According to HSE06 hybrid DFT, vanadium (V, which isn't a vacancy) on Al's site in Al2SbAs in P-4m2 (an ordered alloy) has a closest vanadium–arsenic distance, charge state 0 of 2.51 angstrom, a V dopant offset from the lattice site at q = 0 of 0.10 angstrom, a closest vanadium–arsenic distance, charge state -1 of 2.54 angstrom and a V dopant offset from the lattice site at q = -1 of 0.27 angstrom. According to r2SCAN meta-GGA, vanadium (V, which isn't a vacancy) on Al's site in luzonite Ga3AlAs4 in P-43m (an ordered alloy) has a closest vanadium–arsenic distance, charge state 0 of 2.47 angstrom, a V dopant offset from the lattice site at q = 0 of 0.01 angstrom, a closest vanadium–arsenic distance, charge state -1 of 2.48 angstrom and a V dopant offset from the lattice site at q = -1 of 0.15 angstrom.